First-principles data

Compound; System; Theory; Remark; Adsorption energy for molecular (undissociated) adsorption, negative if favorable [eV]
0.50 ML O/W(110) in the (2×1) phase (3-fold hollow sites); "tricarbonyl(trimethylenemethane)ruthenium adsorbed on a full inhibitor layer of (dimethylamino)trimethylsilane (bound by SiMe3(NMe2) → SiC3H9* + C2H6N*; 1.2 per nm²), less one molecule per cell,, A = 1.70 nm² per cell"; optB88-vdW//r2SCAN+rVV10; not checked against measurements; -0.87
TiN(100) (clean surface); "TiBr4 adsorbed on a full inhibitor layer of aniline (bound by aniline → C6H6N* + ½ H2; 4.5 per nm²), A = 1.78 nm² per cell"; optB88-vdW//r2SCAN+rVV10; not checked against measurements; -0.57